1. HfRu₆Sn (#123): PET-OMat-S (machine-learned potential) wavenumber of the lowest-lying optical phonon at the Brillouin zone centre (negative if imaginary) 64.48 cm-1
2. ordered Cd₂Ge₀.₅Si₀.₅O₄ (#10): evGW@r²SCAN calculated bandgap energy 2.57 eV
3. HfPtO₄ (#65), initial space group Cmmm: rev-vdW-DF2 (remark: doubtful) CBM effective mass 0.40 m_e
4. Ba₂AlO₃Br (#129): optB88-vdW CBM effective mass 0.50 m_e
5. TiNbNi₂Zn₂ (#164), ε_biax = -0.75% in the (0001) plane: DFT-r2SCAN strain perpendicular to the (0001) plane 0.479 %
6. CsRb3P2Cl10 (Pmm2): DFT-PBEsol bulk modulus 12 GPa
7. InGa₂Al₄N₇ (#160): PET-MAD-S 1.6 (machine-learned potential) bulk modulus 186 GPa
8. NiAgPd₂Sn₂ (#156): MACE-MPA-0 (machine-learned potential) elastic constant C44 17.99 GPa, Poisson's ratio νH in the Hill approximation 0.389, polycrystalline longitudinal sound velocity 3.675 km s⁻¹, transverse wave speed cT in a polycrystalline solid 1.568 km s⁻¹, elastic-constant Debye temperature TD 205.1 K
9. Fe₂CoMn₃ (#10): BLYP net spin moment 0.00 μ_B/atom
10. Cu₄RuAl₅ (#123): AM05 volume per atom 13.0 Å³/atom
11. perovskite YRuO₃: SevenNet-0 (machine-learned potential) formation enthalpy -2.18 eV/atom
12. strontium cobalt tungstate (#225), ε_biax = -0.8% in the (001) plane: DFT-PBEsol net spin moment 0.30 μ_B/atom
13. PuF3 (P63/m): PBEsol+SOC largest atomic spin magnetic moment 4.631 Bohr magnetons, largest magnitude of the atomic orbital moment μL 3.468 Bohr magnetons
14. Pd₅ZnSb (#123): PET-OMAD-S (machine-learned potential) wavenumber of the lowest-lying optical phonon at the Brillouin zone centre (negative if imaginary) 92.05 cm-1
15. Y₂AuPt₃ (#99): HSE12 calculated bandgap energy 0.00 eV
16. Ti₈Al₄CN₃ (#164), -2% uniaxial strain parallel to [1-100]: DFT-r2SCAN ⟨ε⊥⟩ 0.403 %